Computed values

crystal & symmetry & system & theory & net magnetization [μB/atom] \\
\hline
FePtO3 & Cmcm & at 4 GPa & DFT-r2SCAN & 0.80 \\
Ni$_{8}$CoFe$_{3}$ & #47 & - & DFT-PBEsol & 1.22 \\